Computed values

[CCSD(T)//PBE0-D3(BJ)] gas-phase reaction ReBr6 → ReBr5 + Br (remark: spin-orbit coupling is treated only roughly; the program warned about an electronic state): bond dissociation enthalpy at 298 K = 45.5 kJ mol⁻¹
[scalar-relativistic ωB97M-V] single gas-phase pair of neutral La and Lu atoms, lowest state found, impact parameter b = 0, vs. E_cm (remark: not checked against measurements): distance of closest approach r_0 at E = 1 eV = 2.153 Å, distance of closest approach r_0 at E = 3 eV = 2.026 Å, distance of closest approach r_0 at E = 10 eV = 1.809 Å, distance of closest approach r_0 at E = 30 eV = 1.546 Å, distance of closest approach r_0 at E = 100 eV = 1.252 Å, distance of closest approach r_0 at E = 300 eV = 0.996 Å
[RPBE//rev-vdW-DF2] Co atom adsorbed on the Si-terminated CoSi2(111) surface (remark: the same calculation in rev-vdW-DF2 missed its lab check): formation energy relative to the Co bulk phase = -0.38 eV
[PBE0-D3(BJ)] the gas-phase reaction SnH3(NEt2) → SnH4 + EtN=CHMe (remark: not checked against measurements): enthalpy of activation at 298 K (one step) = 238.1 kJ mol⁻¹, activation entropy ΔS‡ at T = 298 K and p = 1 bar for a single step = -8 J/(mol K)
[CCSD(T)//ωB97X-D3(BJ)] gas-phase negative ion formation via e⁻ + CFCl2Br → CFClBr + Cl⁻ (remark: not checked against measurements): thermochemical threshold E_th(0 K) = -0.35 eV
[r²SCAN] amorphous InGaZnO4 generated with a cooling rate of 270 K/ps, O atom (neighbours Zn at 1.86 Å (which has 3 O), Ga at 1.92 Å (4 O), Zn at 2.14 Å (5 O), In at 2.27 Å (5 O); 3.47 Å from the defect) at an O vacancy (charge +2; the missing O was bonded to 1 In and 2 Zn; nearest metals Zn at 2.6 Å, Zn at 2.7 Å, In at 3.1 Å, Zn at 3.5 Å and Ga at 3.6 Å) (remark: such values missed their lab check; a learned potential made the glass; includes a lasting rearrangement of the glass): ¹⁷O QCC (C_Q) = 3.08 MHz, asymmetry η_Q of the quadrupole coupling tensor = 0.37
[RPBE//rev-vdW-DF2] WBr5/W(110) (remark: the same calculation in rev-vdW-DF2 missed its lab check on binding energies; some starts fell apart, so it may be short-lived): free energy of adsorption with harmonic vibrational contributions at 200 °C and 10 Pa = -2.45 eV, free energy of adsorption with harmonic vibrational contributions at 300 °C and 10 Pa = -2.16 eV, free energy of adsorption with harmonic vibrational contributions at 400 °C and 10 Pa = -1.87 eV
[HSE] an O vacancy with added 2 F near the interface of amorphous SiO2 on amorphous InGaZnO4 (model 2), 0.5 Å into the amorphous SiO2 from interface 2 (remark: one site in one model; includes a wider rearrangement of the stack; not checked against measurements): passivation energy with respect to molecular F2 for E_F at midgap of amorphous InGaZnO4 (exothermic < 0) = -5.91 eV, passivation reaction energy (negative if exothermic) from 2 HF, releasing H2, Fermi level at mid-gap of amorphous InGaZnO4 = -0.10 eV